Simulation summary

Task: estimate the r2SCAN+rVV10 result for a C atom (bonded to H and 2 C) of intact adsorbed HfCp2Me2 on clean Mo(110) (coverage 0.89 per nm²) (remark: partly dissociated, with a bond stretched by over 18%; at best metastable, as a reacted form is lower).
Answer: bond length C-H 1.08 Å, shortest bond length C-C 1.39 Å, longest bond length C-C 1.42 Å and height above the adsorbate-free surface's top heavy atom 3.4 Å

Q: What does r2SCAN+rVV10 give for a C atom (bonded to 3 H and C) of intact adsorbed Si(nPr)(OMe)3 on (-111)-oriented monoclinic HfO2 after surface hydroxylation (2.3 × 10¹⁴ terminal and 2.3 × 10¹⁴ bridging OH groups/cm²) (coverage 0.76 per nm²)?
A: The bond length C-H is 1.09 Å, the bond length C-C is 1.52 Å and the height above the adsorbate-free surface's top heavy atom is 2.7 Å.

Task: estimate the RPBE at r2SCAN's lattice result for the H_i–C_O center in α-quartz silicon dioxide in P3_221 (charge -1, C1 symmetry).
Answer: bond length C-H (at the defect) 1.089 Å

Q: What does r2SCAN+rVV10 give for a C atom (in C3H5O2; bonded to 3 H and C) of reacted EtCOOH (split into C3H5O2 (on Al) and H (on O)) on bare α-Al2O3 (0001) substrate (coverage 0.73 per nm²) (remark: other products may be lower)?
A: The bond length C-H is 1.09 Å, the bond length C-C is 1.52 Å and the height above the adsorbate-free surface's top heavy atom is 5.1 Å.

Q: What does r2SCAN+rVV10 give for a C atom (bonded to 2 H, C and Ru) of intact adsorbed RuCpEt(CO)2 on clean Ru(0001) (coverage 0.99 per nm²) (remark: at best metastable, as a reacted form is lower)?
A: The bond length C-H is 1.09 Å, the bond length C-C is 1.51 Å, the bond length C-Ru is 2.23 Å and the height above the adsorbate-free surface's top heavy atom is 3.5 Å.